a mean-field microkinetic model on optB88-vdW//rev-vdW-DF2 (worse than guessing on published processes) predicts that thermal ALD of Rh on Rh(111) from [RhCl(CO)2]2, then chd (doses: 10 Pa for 2 s then 100 Pa for 10 s, with 5 s purges, chd: 1,3-cyclohexadiene) (remark: this model missed its lab check; the model has no sink for the precursor's carbon, so any that stays limits growth; no sign that the precursor is stable) has an ALD process window, max. temperature (50–400 °C scanned) of 100 °C.
r2SCAN-D4//ωB97X-D3(BJ) predicts that the gas-phase dimer dissociation [AlBr3]2 → 2 AlBr3 (remark: not checked against measurements) has a bond strength (BDE, 0 K) of 1.21 eV.
optB88-vdW//rev-vdW-DF2 predicts that dissociation of adsorbed CH into C* and H* on Ru(0001) (remark: not checked against measurements) has a reaction energy E_rxn, non-interacting separate adsorbates of 0.11 eV.
r2SCAN+rVV10 gives the etch step F2(g) → F (on a further Si and a further Si) + F (on the site's neighbour Si), with the surface's Si-Si parted (the first reaction of F2 near the Si-Si dimer bond of (*O)2(*SiF)SiF; O inserted in two of its back bonds) on (2×1)-reconstructed Si(100) surface with each dimer atom capped by a single F (1.18 nm² cell) (remark: this method missed its lab check on barriers; another bond may react more easily) an activation energy from the adsorbed state of 0.04 eV, a transition state energy ETS referenced to the free reactants of -0.12 eV, a reverse activation barrier of 6.55 eV and an effective barrier (largest energy rise from an earlier to a later state along the pathway) of 0.04 eV.
PBE0-D3(BJ)//ωB97X-D3(BJ) gives the gas-phase dissociative electron attachment e⁻ + ZrCl2(OMe) → ZrCl(OMe) + Cl⁻ (remark: not checked against measurements; a ground state's spin is unsure) a thermodynamic threshold (T = 0 K) of 1.80 eV.
transition-state theory on rev-vdW-DF2//r2SCAN+rVV10 gives the reaction O-H* + Mo(C6H6)2 → O-Mo(C6H6)(C6H6·H)* at a full inhibitor layer of (dimethylamino)trimethylsilane (bound by SiMe3(NMe2) + H* → SiC3H9* + C2H7N; 2.8 per nm²) on amorphous SiO2 with 4.1 OH per nm² (1.45 nm² cell, gas at 10 Pa) (remark: not checked against measurements; a spectator ligand has slipped on or left its metal; a structure isn't fully relaxed; one patch of a glass that a learned potential made; the product can fall back, so it assumes a further step that takes 1 s; the slab has a lower form; with estimated vibrations) a log10 of the net turnover frequency in s⁻¹ at 150 °C, neglecting competing reactions of -36.5, a log10 of the net turnover frequency in s⁻¹ at 250 °C, neglecting competing reactions of -32.2 and a log10 of the net turnover frequency in s⁻¹ at 350 °C, neglecting competing reactions of -29.3.
B2GP-PLYP-D3(BJ)//ωB97X-D3(BJ) predicts that gaseous Mo(CF3)F5 (name: pentafluoro(trifluoromethyl)molybdenum) (remark: not checked against measurements) has a vertical ionization energy of 12.01 eV, an adiabatic ionization energy (rearranged cation) of 8.38 eV, an EA (vertical) of 3.39 eV, an electron affinity E(optimized neutral) − E(optimized anion) of 4.24 eV and a negative-ion vertical detachment energy of 4.88 eV.
r2SCAN+rVV10 predicts that a freestanding (001)-oriented ZrO2 thin film 2 cation layers thick, cut from the ferroelectric orthorhombic Pca2_1 phase (polar axis c, with 1 × (OH⁻ added on the positive face and H⁺ added on the negative face) per 27 Å² cell) (remark: not checked against measurements; it may have no barrier to the lower form; sensitive to the arrangement of H; only metastable; the k-mesh can miss a band edge) has an EA (bulk band edge, positive polar face) of 2.53 eV and an E_vac − E_CBM(bulk) at the negative polar face of 2.24 eV.
r2SCAN predicts that the point defect Ar(i) in Al1 Ru1 (space group No. 221) (most stable site, Ar next to 4 Al and 4 Ru) (remark: rough, from a coarse k-mesh) has a relaxation volume of 28.2 Å³.
r2SCAN ΔSCF gives an In atom (neighbours O at 2.07, 2.11 and 2.18 Å; H at 1.70 Å; nearest metal Ga at 3.32 Å; 1.7 Å from the defect) at interstitial H (charge -1; as H on metal; nearest metals In at 1.7 Å, Zn at 2.5 Å, Ga at 2.7 Å, Ga at 2.7 Å and Ga at 3.6 Å) in amorphous InGaZnO4 cooled from the melt at 3 K/ps (remark: not checked against measurements; a learned potential made the glass; usually not the lowest form at this charge; includes a lasting rearrangement of the glass; without the cell's charged background, about 0.2 eV higher per unit of positive charge) a ΔEB(In 3d) with respect to the pristine-film In average of 0.55 eV.
PBEsol predicts that La-doped polar orthorhombic HfO2 (Pca2₁) with La on 6.25% of cation sites and charge-compensating vacancies on 1.56% of O sites ((001) film at -3% biaxial strain, one quasi-random Hf30La2O63 cell, single domain, axis 1 the long one and 3 along the polarization as counted from fluorite) (remark: not checked against measurements; functionals disagree widely) has an effective piezoelectric coefficient d33,f of a clamped film along the film normal of -0.64 pm/V.
r2SCAN ΔSCF on r2SCAN+rVV10 geometries gives a Mo atom (in Cl2Mo; bonded to 2 Cl, and to 4 W of the surface) of reacted MoCl5 (split into Cl2Mo (on W) and 3 × Cl (on W)) on clean W(110) (coverage 0.88 per nm²) (remark: not checked against measurements; other products may be lower; less sure for a transition metal in a compound) a Mo 3d5/2 core-level shift vs. Mo bonded to 6 C in gaseous molybdenum hexacarbonyl (adsorbate-free surface work function added) of -2.34 eV, an initial-state part of the Mo 3d5/2 shift (relative to Mo bonded to 6 C in gaseous hexacarbonylmolybdenum, after adding the adsorbate-free surface's work function) of 0.80 eV and a final-state (screening) part of the Mo 3d5/2 shift (relative to Mo bonded to 6 C in gaseous hexacarbonylmolybdenum, after adding the adsorbate-free surface's work function) of -3.14 eV.
B3LYP-D4/C-PCM gives the fourth transition state in the aqueous cleavage of the Si-N bond of Si(NH2)2(OH)-NHSiH3 (a cluster model of silicon nitride) by NH2OH (by its O) (3 further explicit waters, etchant at 1 mol/L, associative path; at this point: Si-N breaks) an internuclear distance of the scissile Si–N bond to the leaving group of 2.455 Å and an imaginary frequency (absolute value) of 163 cm-1.
r2SCAN+rVV10 predicts that an N atom (bonded to N and O) of gaseous nitrous oxide (N2O) (isolated molecule) has an interatomic distance between bonded N atoms of 1.13 Å and an internuclear distance of the nitrogen-oxygen bond of 1.18 Å.
r2SCAN gives rock salt ZnO with uncompensated vacancies on 2.08% of the O sites (stress-free, Zn48O47 cell) (remark: not checked against measurements) a lattice parameter a of 4.265 Å.
rev-vdW-DF2 gives CH3CH(CH2)NC(CH3)NCH(CH3)CH3/CoAl(110) with mixed Al/Co termination a nearest-neighbour C_ads–Co_surf distance of 2.02 Å, a nearest-neighbour C_ads–Al_surf distance of 2.14 Å, a nearest-neighbour H_ads–Co_surf distance of 1.81 Å, a nearest-neighbour N_ads–Al_surf distance of 1.98 Å, a nearest-neighbour N_ads–Co_surf distance of 2.01 Å and a C–H bond length in the adsorbate of 1.15 Å.